| formula | symmetry | theory | result |
|---|---|---|---|
| Y<sub>6</sub>OsO<sub>12</sub> | No. 148 | DFT-r2SCAN | density 5.94 g/cm³; energy above competing phases -17 meV/atom; cohesive energy 6.85 eV/atom |
| TiMnPt<sub>2</sub> | No. 123 | DFT-r2SCAN | density 13.82 g/cm³; energy above competing phases 18 meV/atom; cohesive energy 5.68 eV/atom; states at Fermi level 0.74 per eV per atom |